{"compound": "Nb2TiSe6", "space_group": "C2/m", "system": "sheet, 1 layer", "method": "MS-PBEl", "remark": "doubtful: it includes the strain energy of another functional's geometry", "formation energy per atom [eV per atom]": -0.91}
{"compound": "Sr4PSbCl2", "space_group": "No. 10", "method": "SCAN", "remark": "doubtful: it includes the strain energy of another functional's geometry", "formation energy per atom [eV per atom]": -1.83}
{"compound": "Ga4V2Er", "space_group": "No. 139", "method": "MACE-MPA-0 (machine-learned potential)", "formation energy per atom [eV per atom]": -0.41}
{"compound": "GeBiSbSe4", "space_group": "No. 6", "method": "rev-vdW-DF2", "formation energy per atom [eV per atom]": -0.29}
{"compound": "In2Sr3As4", "space_group": "No. 12", "method": "LAK", "remark": "doubtful: it includes the strain energy of another functional's geometry", "formation energy per atom [eV per atom]": -0.95}
{"compound": "HfScLu3N4", "space_group": "No. 8", "method": "OFR2", "remark": "doubtful: it includes the strain energy of another functional's geometry", "formation energy per atom [eV per atom]": -1.81}
{"compound": "W7CrB8", "space_group": "No. 5", "method": "BEEF-vdW", "formation energy per atom [eV per atom]": -0.39}
{"compound": "HgCdSSe", "space_group": "No. 156", "method": "PBEsol", "formation energy per atom [eV per atom]": -0.39}
{"compound": "GaAl3Pd2Pt2Zr4", "space_group": "No. 44", "method": "HSE06", "remark": "doubtful: it includes the strain energy of another functional's geometry", "formation energy per atom [eV per atom]": -0.96}
{"compound": "InSiTe3", "space_group": "No. 12", "method": "r²SCAN+D3(BJ)", "formation energy per atom [eV per atom]": -0.30}
{"compound": "Ag5ZrMg4", "space_group": "No. 123", "method": "HSE06", "remark": "doubtful: it includes the strain energy of another functional's geometry", "formation energy per atom [eV per atom]": -0.17}
{"compound": "Ni6CoFe2Mn", "space_group": "No. 11", "method": "HSE06", "remark": "doubtful: it includes the strain energy of another functional's geometry", "formation energy per atom [eV per atom]": -0.22}